Calculated properties

AlClF on the Al-terminated (100) surface of NiAl was studied in rev-vdW-DF2 (remark: this method missed its lab check), where its formation energy ΔEf with respect to solid aluminum and gaseous HCl, HF and H2 equals -3.97 eV.
Within r2SCAN+rVV10//rev-vdW-DF2, SiH3 adsorbed on Rh(211) precovered with 5.6 Cl per nm² (1.07 nm² cell) (remark: the same calculation in rev-vdW-DF2 missed its lab check on clean surfaces; an adsorbed state may be short-lived; the slab's lower magnetic state isn't used) is found to have a formation energy (reference species: SiH4(g), H2(g)) of -2.60 eV.
HCO/Ir(211) with 1.6 EtCp nm⁻² preadsorbed (supercell area of 1.82 nm²) was studied in r2SCAN+rVV10//rev-vdW-DF2 (remark: the same calculation in rev-vdW-DF2 missed its lab check on clean surfaces), where its formation energy w.r.t. CH4(g) + H2O(g) + H2(g) equals 0.71 eV.
Within DD-PBE0, chlorine interstitial in low-density a-InGaZnO4 with a density of 5.53 g cm⁻³ (at a site where it is a chloride anion at net charge -1, Cl bound to Zn neighbors at 2.23 and 2.44 Å, electron chemical potential at the CBM, μ_Cl = ½μ(Cl2)) (remark: a learned potential made the glass; not checked against measurements; one site in one model) is found to have an energy of formation for charge state -1 of -1.93 eV.
interstitial-type O defect near the boundary of non-crystalline SiO2 on non-crystalline InGaZnO4 (3.7 Å from interface 1 in a-InGaZnO4, bonded to 1 O for q = +2 and to 2 Ga + 1 In for q = -2, EF at the VBM of a-InGaZnO4, relative to O2 molecules) was studied in r2SCAN (remark: one site in one model; its depth differs with its charge; not checked against measurements), where its formation energy for a defect charge of -1 equals 2.32 eV.
Cl interstitial in an amorphous In-Zn mixed oxide (In:Zn = 1:3 by moles of metal) (at a site where it rests at charge -1 as a chloride ion, with Cl bonded to Zn at 2.36 Å, Zn at 2.67 Å, Zn at 2.71 Å, Zn at 2.77 Å, Fermi level at the conduction band minimum, against ½Cl2) was studied in HSE06 (relaxed in HSE06) (remark: a learned potential made the glass; not checked against measurements; one site in one model; a lower form exists; includes a lasting rearrangement of the glass), where its energy of formation for charge state -1 equals -0.13 eV.
Ti(N(CH3)2)Cl adsorbed on Si/Ti-terminated Ti5Si3(0001) was studied in r2SCAN+rVV10//rev-vdW-DF2 (remark: the same calculation in rev-vdW-DF2 missed its lab check; run without spin, with rev-vdW-DF2's change with spin added; the program warned about an electronic state), where its formation energy (reference states: Ti(s), CH4(g), NH3(g), HCl(g), H2(g)) equals -2.18 eV.
atomic O adsorbed on Ru(10-15) precovered with 0.6 cymene per nm² (1.69 nm² cell, cymene: p-cymene) was studied in r2SCAN+rVV10//rev-vdW-DF2 (remark: the same calculation in rev-vdW-DF2 missed its lab check on clean surfaces; the search may have missed a lower arrangement of the layer), where its formation energy (reference species: H2O(g), H2(g)) equals -0.81 eV.
HfCp2Cl adsorbed on Hf/N-terminated HfN(100) was studied in r2SCAN+rVV10//rev-vdW-DF2 (remark: the same calculation in rev-vdW-DF2 missed its lab check), where its formation energy ΔEf with respect to solid hafnium and gaseous CH4, HCl and H2 equals 7.06 eV.
Within rev-vdW-DF2, SiH3* on Ni/Si-terminated NiSi(111) bearing 1.9 pre-adsorbed N,N′-dimethylacetamidinate (Me-amd) ligands per nm² (1.54 nm² cell, Me-amd: N,N'-dimethylacetamidinate) (remark: this method missed its lab check on clean surfaces; the layer rearranges into a higher form than its reference, and a lower one may exist; the search may have missed a lower arrangement of the layer) is found to have a formation energy (reference species: SiH4(g), H2(g)) of -0.69 eV.
Within DD-PBE0, O interstitial in an amorphous Ga-Zn mixed oxide (Ga:Zn = 5:1 by moles of metal) (site hosting a peroxide anion at net defect charge 0, cation–O distances 1.98 Å (Ga) and 2.02 Å (Zn) for one atom, 1.89 Å (Ga) and 2.06 Å (Zn) for the other, electron chemical potential at the CBM, ½O2 reference state) (remark: a learned potential made the glass; not checked against measurements, and a related check on crystals missed; one site in one model) is found to have an energy of formation for charge state -2 of -3.38 eV.
TaHCp2(NH) adsorbed on N-terminated ε-TaN(10-11) was studied in optB88-vdW//rev-vdW-DF2 (remark: the same calculation in rev-vdW-DF2 missed its lab check), where its formation energy ΔEf with respect to solid tantalum and gaseous CH4, NH3 and H2 equals 6.02 eV.
a Si vacancy near the interface of nitrided SiO2 on Si(110) (on the Si side, 2.7 Å from interface 1, site with 4 Si nearest neighbors, Fermi level at the Si valence band maximum, Si reservoir) was studied in r2SCAN (remark: one site in one model; a nearby site is lower; a lower state of another sort isn't counted; not checked against measurements), where its formation energy for a defect charge of -2 equals 4.90 eV.
interstitial O in amorphous In-Zn oxide (In:Zn = 2:1) (at a site where it rests at charge 0 as a peroxide ion, with O bonded to In at 2.11 Å, In at 2.23 Å, and O bonded to Zn at 1.97 Å, In at 2.20 Å, Fermi level at the conduction band minimum, against ½O2) was studied in DD-PBE0 (remark: a learned potential made the glass; not checked against measurements, and a related check on crystals missed; a single hole may be bound too weakly; one site in one model; includes a lasting rearrangement of the glass), where its energy of formation for charge state -1 equals -0.06 eV.
Within HSE06 (relaxed in HSE06), one added water molecule (whole or as two hydroxyls) in amorphous Ga2O3 (mean over sites beside voids, Fermi level at the conduction band minimum, against water vapour) (remark: a learned potential made the glass; not checked against measurements, and a related check on crystals missed; without dispersion) is found to have a formation energy, charge 0, as two hydroxyls of -0.76 eV and an energy of formation, q = 0, as an intact molecule of -0.33 eV.
SiH3 adsorbed on Si-terminated CoSi2(111) precovered with 2.7 (Cp) per nm² (supercell area of 1.49 nm²) was studied in RPBE//rev-vdW-DF2 (remark: the same calculation in rev-vdW-DF2 missed its lab check on clean surfaces; the search may have missed a lower arrangement of the layer), where its formation energy (reference species: SiH4(g), H2(g)) equals -0.08 eV.
Within r2SCAN, substitutional N on an O site near the amorphous Al2O3/amorphous In3GaZn2O8 interface (6.9 Å into the amorphous In3GaZn2O8 from interface 1, at a site bonded to 1 Ga + 1 In + 2 Zn, Fermi level at the VBM of amorphous In3GaZn2O8, against N2 molecules and O2 molecules) (remark: one site in one model; includes a wider rearrangement of the stack; not converged with the cell's size; not checked against measurements) is found to have a formation energy for a defect charge of +5 of 0.36 eV, a formation energy for a defect charge of +3 of 1.63 eV, a formation energy for a defect charge of +2 of 2.57 eV and a formation energy for a defect charge of +1 of 3.62 eV.
Within optB88-vdW//rev-vdW-DF2, ZrI2 on the Al-terminated (110) surface of D0₂₃ ZrAl3 (remark: the same calculation in rev-vdW-DF2 missed its lab check) is found to have a reaction energy of formation from solid zirconium, gaseous HI and gaseous H2 of -4.25 eV.
adsorbed SiOCH3 on ZrSi2(021) (axes c < a < b) with Si termination was studied in optB88-vdW//rev-vdW-DF2 (remark: the same calculation in rev-vdW-DF2 missed its lab check), where its formation energy relative to CH4(g), H2O(g), SiH4(g) and H2(g) equals -0.47 eV.
CHCHCH adsorbed on Si/Ti-terminated C54-TiSi2(131) (axes a < b < c) was studied in rev-vdW-DF2 (remark: this method missed its lab check), where its formation energy (reference species: CH4(g), H2(g)) equals 2.37 eV.
Within r2SCAN+rVV10//rev-vdW-DF2, cyclo[CH2CH2CHCHCH] adsorbed on Al/Ru-terminated RuAl(110) (remark: the same calculation in rev-vdW-DF2 missed its lab check; the slab's lower magnetic state isn't used) is found to have a formation energy (reference species: CH4(g), H2(g)) of 4.22 eV.
interstitial H near the interface of SiO2 on relaxed Si0.25Ge0.75(001) (8.7 Å into the Si0.25Ge0.75 from interface 1, bonded to 1 Ge + 1 Si at charge +1, bonded to 1 Si at charge -1, Fermi level at the VBM of Si0.25Ge0.75, against H2 molecules) was studied in HSE06 (remark: one site in one model; its depth differs with its charge; not checked against measurements), where its formation energy for a defect charge of +1 equals 1.14 eV and its formation energy for a defect charge of -1 equals 1.98 eV.
Within r2SCAN, an O vacancy near the interface of SiO2 on Si0.75Ge0.25(110) strained to Si (3.5 Å into the amorphous SiO2 from interface 1, at a site bonded to 2 Si, Fermi level at the VBM of Si0.75Ge0.25, against O2 molecules) (remark: one site in one model; not checked against measurements) is found to have a formation energy for a defect charge of 0 of 5.84 eV.
an O vacancy in the interfacial region of orthorhombic HfO2(100) on amorphous Al2O3 (1.9 Å into the amorphous Al2O3 from interface 2, at a site bonded to 3 Al, Fermi level at the VBM of orthorhombic HfO2, against O2 molecules) was studied in r2SCAN (remark: one site in one model; not converged with the cell's size; not checked against measurements), where its formation energy for a defect charge of +1 equals 4.26 eV and its formation energy for a defect charge of 0 equals 6.61 eV.